Simulation summary

## B2 C1 Se1 (space group R3m, rhombohedral), two-dimensional structure, 1 layer
DFT (LDA) results
remark: doubtful
conduction band minimum below the vacuum level: 4.04 eV

## Au2 O3 (space group Fdd2, orthorhombic)
DFT (PBEsol) results
enthalpy of formation: -0.12 eV/atom
experimental value: formation enthalpy = -13 kJ/mol

## TaMn2 (space group P63/mmc)
DFT (PBEsol) results
density of states N(E) averaged over approximately EF ± 0.4 eV: 1.414 states/eV per atom

## Ni5 Pd1 (space group P2/m, monoclinic)
MACE-MPA-0 (machine-learned potential) results
min. optical phonon freq. at Γ (imag. as negative): 100.4 1/cm

## ordered Ga₀.₅ScAl₀.₅BN₃ (space group Cm, monoclinic)
DFT (PBE) results
remark: doubtful: the cell and its end members may not have kept one structure
E_mix (ref. GaAl₃B₂N₆ and GaSc₃B₂N₆, both Cm): -51.91 meV per atom

## Cd5 Mg1 S5 Se1 (space group P31m, trigonal), (101̄0) surface, 6.2 Å film
DFT (r2SCAN) results
average nearest-neighbor distance: 2.473 Å
vertical distance between the film's topmost and bottommost nuclei: 4.452 Å
shortest interatomic distance: 2.442 Å

## H3 Li2 Na1 (space group P3̄m1, trigonal), (101̄0) surface, 13.1 Å film
HSE06@PBE results
IP: 4.83 eV

## ordered MgS₀.₅Se₀.₃₇₅Te₀.₁₂₅ (space group P3m1, trigonal), neutral interstitial tellurium, 48-atom cell
DFT (r2SCAN) results
maximum host-atom displacement: 1.772 Å

## K2La2Si3CO12 (space group Pm)
DFT (PBEsol) results
enthalpy of formation: -2.51 eV/atom

## Mg5Pb (space group P-62m), (10-10) surface, 19.3 Å film
DFT (LDA) results
work function φ: 3.59 eV

## ordered Hf₀.₈Ti₀.₂N (space group I4/mmm, tetragonal), neutral oxygen interstitial, 50-atom cell, from the pure elements
SevenNet-l3i5 (machine-learned potential) results
ΔEf: -0.82 eV

## HfZrTi6Si8 (space group Cmmm)
DFT (r2SCAN) results
remark: doubtful: it includes the strain energy of another functional's geometry
E_mix (ref. HfTi₃Si₄ and ZrTi₃Si₄, both Pmmm): 0.016 meV per atom

## Os4Cd3Si3 (space group C2/m), (100) surface, 21.0 Å film
DFT (r2SCAN) results
average nearest-neighbor distance: 2.513 Å
vertical distance between the film's topmost and bottommost nuclei: 19.59 Å
shortest interatomic distance: 2.354 Å

## Pb3SSeTe (space group Imm2), (010) surface, 6.3 Å film
HSE06@PBE results
IP: 4.78 eV

## rock-salt MnO (space group Fm-3m), (001) surface, 6.7 Å film
DFT (PBE) results
remark: not the ground state
density of states N(E) averaged over approximately EF ± 0.2 eV: 0.322 states/eV per atom
spin polarisation near the Fermi level: 14.88 %
maximum local spin moment: 4.404 μB

## OsRuAl4 (space group C2/m), (110) surface, 5.9 Å film
DFT (PBEsol) results
work function φ: 4.33 eV

## Al2 Ni1 Pt1 (space group Pmmm, orthorhombic), (110) surface, 6.4 Å film
LDA (VWN) results
remark: doubtful
density of states N(E) averaged over approximately EF ± 0.2 eV: 0.479 states/eV per atom

## Ag1 Cl5 Na4 (space group Immm, orthorhombic)
PBE+D3 results
theoretical min. direct gap: 3.041 eV

## Bi1 Ga2 Sb1 (space group P4mm, tetragonal)
DFT (PBE) results
V/N: 26.8 Å3/atom

## Ba2 Mg1 (space group I4/mcm, tetragonal), (101) surface, 5.6 Å film
DFT (PBEsol) results
γ_surf: 0.37 J m⁻²

## ordered Sc₀.₄In₀.₂Al₀.₄N (space group Cm, monoclinic), neutral missing aluminum atom (6-fold site), 30-atom cell
DFT (r2SCAN) results
remark: doubtful: the moment doesn't fit the electron count, so bands are partly filled on this k-mesh
theoretical largest spacing between adjacent energy levels near the Fermi level: 2.154 eV
theoretical gap between the highest occupied and lowest unoccupied levels: 0.000 eV

## As1 Ca2 Mg4 N3 (space group P1, triclinic)
DFT (r2SCAN) results
a-axis length: 3.690 Å
b: 6.565 Å
lattice constant c: 7.404 Å

## F4 Pb1 Sr1 (space group R3̄m, rhombohedral)
PET-MAD-S 1.6+D3(BJ) (machine-learned potential) results
enthalpy of formation: -3.46 eV/atom

## In1 N3 Sc1 Y1 (space group Imm2, orthorhombic), titanium dopant on an yttrium site, 1 in 5
MACE-MPA-0 (machine-learned potential) results
substitution energy E_sub: 0.14 eV

## ordered Sn₀.₅Si₀.₅O₂ (space group P4̄2₁m, tetragonal), neutral missing silicon atom, 24-atom cell, from the pure elements
PET-OMat-S (machine-learned potential) results
ΔEf: 12.86 eV

## As3 Ga1 In2 (space group I4̄m2, tetragonal), (100) surface, 8.4 Å film
PBE+D3(BJ) results
theoretical bandgap energy: 0.86 eV

## Hf4Ti3IrSi8 (space group Pm)
PET-OMat-S (machine-learned potential) results
enthalpy of formation: -0.69 eV/atom

## Bi1 O6 Ru1 Sc1 Ti1 (space group R3, rhombohedral)
DFT (PBE) results
remark: doubtful
hole effective mass mh* harmonically averaged over directions: 4.913 m_e

## Bi1 Br1 I2 Sb2 (space group P2₁, monoclinic), neutral interstitial iodine, 36-atom cell, from the pure elements
optB88-vdW results
remark: doubtful: it includes the strain energy of another functional's geometry
ΔEf: 0.71 eV

## In5AlN6 (space group R3)
RPBE results
theoretical largest spacing between adjacent energy levels near the Fermi level: 0.358 eV
theoretical gap between the highest occupied and lowest unoccupied levels: 0.358 eV

## Al1 As3 Ga2 (space group Imm2, orthorhombic), (010) surface, 12.1 Å film
PBE+D3 results
IP: 5.07 eV

## O5 P1 W1 (space group P4/nmm, tetragonal)
DFT (r2SCAN) results
theoretical bandgap energy: 0.00 eV